Calculated properties

Task: estimate the DFT-r2SCAN result for Rh5Fe2Si [Pbam].
Answer: net moment 1.23 μB per atom

Q: What does DFT-r2SCAN give for TmPt3Ga2 [P63/mmc] (remark: 4f moments left out)?
A: The net moment is 0.00 μB per atom.

Task: estimate the r²SCAN+rVV10 result for β-NaFeO2-type GaLiS2.
Answer: net moment 0.00 μB per atom

Q: What does HSE06+D3 give for PtPS [Pbcn]?
A: The net moment is 0.00 μB per atom.

Q: What does DFT-HSE06 give for RhSbS [P213]?
A: The net moment is 0.00 μB per atom.

Task: estimate the DFT-r2SCAN result for BePd2Ti [P4/mmm] (remark: the magnetic order is undecided).
Answer: net moment 0.00 μB per atom

Task: estimate the DFT-r2SCAN result for PbK2O3 [P63/mcm].
Answer: net moment 0.00 μB per atom

Q: What does PBE0 give for CrHf7Zr8O32 [I-42m] (remark: the magnetic order is undecided)?
A: The net moment is 0.04 μB per atom.

Q: What does DFT-r2SCAN give for Rh3ScSi2 [P6/mmm]?
A: The net moment is 0.00 μB per atom.

Q: What does DFT-r2SCAN give for Au2BaAs4 [Fddd]?
A: The net moment is 0.00 μB per atom.

Task: estimate the DFT-PBEsol result for Ru7B3 [P63mc].
Answer: net moment 0.00 μB per atom

Task: estimate the r²SCANh result for BiSb3Se6 [P21/m].
Answer: net moment 0.00 μB per atom

Task: estimate the DFT-r2SCAN result for MgBaSi [P4/nmm].
Answer: net moment 0.00 μB per atom

Task: estimate the r²SCAN+rVV10 result for CdAg2SiSe2S2 [C2].
Answer: net moment 0.00 μB per atom

Q: What does r²SCAN+rVV10 give for Ba3GeCl2 [C2/m]?
A: The net moment is 0.00 μB per atom.

Task: estimate the DFT-r2SCAN result for AgYO2 [R-3m].
Answer: net moment 0.00 μB per atom

Q: What does DFT-r2SCAN give for Au3Th2 [P4/mbm]?
A: The net moment is 0.00 μB per atom.

Task: estimate the DFT-PBEsol result for Zr2As3Se [P4mm].
Answer: net moment 0.00 μB per atom

Task: estimate the r²SCAN+rVV10 result for ZnSnF4 [P-1].
Answer: net moment 0.00 μB per atom

Q: What does DFT-r2SCAN give for OsMo2B2 [Pnnm]?
A: The net moment is 0.00 μB per atom.

Q: What does DFT-r2SCAN give for Tb2NiGa [Amm2] (remark: 4f moments left out)?
A: The net moment is 0.00 μB per atom.

Task: estimate the DFT-r2SCAN result for Cr8Ru [I4/mmm].
Answer: net moment 0.00 μB per atom

Q: What does DFT-r2SCAN give for Au3Ag5S4 [P1]?
A: The net moment is 0.00 μB per atom.

Q: What does DFT-r2SCAN give for ErPr3O6 [R-3] (remark: 4f moments left out)?
A: The net moment is 0.00 μB per atom.